{"formula": "EuTi2Ir2", "sg": "I4/mmm", "xc": "PBEsol", "remark": "without LO-TO splitting", "top optical phonon [cm-1]": 295}
{"formula": "cubic palladium dioxide (PdO₂)", "sg": "Pa3̄", "xc": "HSE12", "computed band gap [eV]": 0.00}
{"formula": "hexagonal Ru₅Ni", "sg": "P6̄m2", "xc": "mBEEF", "energy of formation [eV/atom]": 0.06}
{"formula": "tetragonal SnSi₂Ge₃", "sg": "I4̄m2", "case": "uniaxial strain ∥ [001]: +1%", "xc": "r2SCAN", "mean transverse strain [%]": -0.267}
{"formula": "V₂CSn MAX phase", "xc": "HISS", "density of states within about 0.2 eV of the Fermi level [states/eV per atom]": 0.341, "shear modulus (Hill average) [GPa]": 78.28, "Young's modulus (Hill average) [GPa]": 193.7, "elastic constant C11 [GPa]": 205.5, "elastic constant C12 [GPa]": 95.69, "elastic constant C13 [GPa]": 55.49}
{"formula": "Cs3RbAs4H4", "sg": "P1", "case": "at 1 GPa", "xc": "PBEsol", "lowest optical phonon at the zone centre (negative if imaginary) [cm⁻¹]": 40.22}
{"formula": "tetragonal Pd₂CdCu₃", "sg": "P4/mmm", "xc": "HISS", "volume [Å³/atom]": 14.3}
{"formula": "tetragonal TiIn₃", "sg": "I4/mmm", "xc": "rev-vdW-DF2", "energy of formation [eV/atom]": -0.04}
{"formula": "AgBPbO4", "sg": "I-4", "case": "on the lattice of AgBGeO4", "xc": "r2SCAN", "density of states within about 0.2 eV of the Fermi level [states/eV per atom]": 0.205}
{"formula": "stannite copper cadmium germanium selenide", "xc": "r2SCAN", "volume [Å³/atom]": 23.1}
{"formula": "LiMg3La2Pd4", "sg": "C222", "xc": "r2SCAN", "energy of formation [eV/atom]": -0.64}
{"formula": "monoclinic CoCd₂O₃", "sg": "Cc", "xc": "HSE06", "remark": "not the ground state; doubtful", "computed band gap [eV]": 0.38}